Calculated properties

## S at the Σ11 (113)[1-10] STGB of Rh (fcc), interstitial, 1.19 solute atoms per nm²
r2SCAN results
min. S-Rh interatomic distance, d_min: 2.18 angstrom
Bader partial charge on the S solute: -0.32 e
normal expansion relative to the clean grain boundary: 0.10 angstrom